First-principles data

Within DFT-PBEsol, Ti3CoPt2Si3 in P3m1 is found to have a ΔEf of -0.49 eV per atom.
Ta3Nb3W4Mo4 in Amm2 (Amm2 order with 67% unlike pairs) was studied in DFT (r2SCAN), where its mean atomic volume equals 16.6 Å3/atom.
Within SG4, H8TiAs2F6 in No. 164 (remark: doubtful) is found to have an effective mass of electrons of 5.62 m_e.
C16H30Si2 in No. 2 was studied in TASK, where its harmonic mean of the directional hole effective masses equals 3.122 m_e.